DFT results

Si(100) 2×1 with both atoms of every dimer bearing one H, etch step (*Si)2(*SiH)SiH + F2(g) → (*Si)(*SiH)SiHF + *SiF (F2 breaking the Si-Si back bond), surface unit cell of 1.18 nm²
functional: r²SCAN+rVV10
length of the new Si-F bond in the product (shorter of two): 1.60 Å
length of the new Si-F bond in the product (longer of two): 1.63 Å